First-principles data

According to r2SCAN, wurtzite ZnS has a κ_L along the highest-κ direction at 300 K (r2SCAN, BTE) of 37.89 W m⁻¹ K⁻¹.